Simulation summary

Crystal  Space group  System  Theory  Remark  Result  measured
BaCu₂O₂  I4₁/amd  +3% biaxial strain in the (001) plane  HSE06 hybrid DFT  -  computed E_gap 2.4 eV  -
MgSnO3  P4mm  -  GW (G0W0 from PBE)  -  computed E_gap 2.7 eV  MgSnO3 (phase not stated): optical gap = 3.38 eV (film, direct allowed, spray-deposited from 1:1 Mg:Sn solution, annealed at 500 C, Tauc plot)
YCuPb  P6₃/mmc  -  r2SCAN meta-GGA  -  electronic DOS in a window of about ±0.2 eV centered on the Fermi energy 0.290 states/eV per atom  -
Tl₂MnSiSe₄  I-42m  -  SevenNet-l3i5 (machine-learned potential)  -  cell volume per atom 28 Å³ per atom  -
ordered In₀.₈Ga₀.₂N  I-4  -  GGA-PBEsol  doubtful: two programs disagree under PBEsol  E_f -0.1 eV/atom  -
Cd7HgSe7Te  P3m1  -  Stillinger-Weber (force field)  -  isotropic shear modulus μ (Hill approximation) 27.17 GPa; Young's modulus (Voigt–Reuss–Hill average) 69.23 GPa; elastic stiffness constant C11 88.01 GPa; elastic stiffness constant C12 33.59 GPa; elastic stiffness constant C13 30.54 GPa; elastic stiffness constant C33 94.55 GPa  -
Mo2WPt6Cu3  Cmmm  -2% biaxial strain in the (001) plane  EAM (force field)  -  elastic strain energy 4.668 meV per atom; average in-plane stress (tensile positive) -2.705 GPa  -
MoCu₈  I4/mmm  -  PET-MAD-S 1.6 (machine-learned potential)  -  lowest optical-branch frequency at the BZ center (negative for an imaginary mode) -70.34 cm^-1  -
ordered PbHgS₀.₅Se₁.₅  P3m1  -  r2SCAN meta-GGA  -  m_e* 0.22 m_e  -
NiGa₃  P4₂/mnm  -  r2SCAN meta-GGA  -  theoretical density 7.027 g cm⁻³; average nearest-neighbor distance 2.363 angstrom; a 6.193 angstrom; c 6.602 angstrom; mean bond length between the Ni site and its 9 nearest neighbours 2.462 angstrom  -
MnPd₂PtNi₄  P4/mmm  -  AM05+SOC  -  electronic DOS in a window of about ±0.2 eV centered on the Fermi energy 1.471 states/eV per atom; largest single-site spin moment (m_max) 3.448 Bohr magnetons; maximum absolute local orbital moment 0.092 Bohr magnetons  -
C₁₀H₇N₃  P-1  +2.4% biaxial strain in the (010) plane  rVV10  -  elastic strain energy 0.806 meV per atom; average in-plane stress (tensile positive) 0.520 GPa  -